{"compound": "MoS₂Se₂W", "space_group": "Pm, #6", "system": "-4.5% biaxial strain in the (001) plane", "method": "PBE+D3(BJ)", "cell volume per atom [Å³ per atom]": 17.2}
{"compound": "CrAsS4", "system": "sheet", "method": "DFT (PBEsol)", "remark": "not the ground state", "work function [eV]": 5.71}